First-principles data

With HSE06 ΔSCF on r²SCAN+rVV10 geometries, we obtain for a surface Al atom (bonded to 4 O, and to N of the adsorbate; 1.5 Å below the adsorbate-free surface's top heavy atom) beside intact adsorbed NH on amorphous Al<sub>2</sub>O<sub>3</sub> with 7.2 OH groups/nm² (at a coverage of 0.90/nm²) (remark: one small patch, and a learned potential made the glass; the surface is metastable, as it has a lower form; its calibration, in a metal, may not carry over; at best metastable, as a reacted form is lower; a bond of the surface opens) a core-level Al 2p3/2 binding energy (from the vacuum level of the adsorbate-free surface, calibrated to one measured line) of 79.93 eV.
With PBEsol ΔSCF on r²SCAN+rVV10 geometries, we obtain for a surface Al atom (bonded to 6 Ru and 4 Al, and to F and C of the adsorbate; level with the adsorbate-free surface's top heavy atom) beside reacted hexafluorobutadiene (split into 3 × F (on Al and Ru) and C4F3 (on Al and Ru)) on pristine RuAl(110) (at a coverage of 1.00/nm²) (remark: its lab check passed, but had no case like this; its calibration, in a metal, may not carry over; other products may be lower) a core-level Al 2p3/2 binding energy (from the Fermi level, calibrated to one measured line) of 72.78 eV.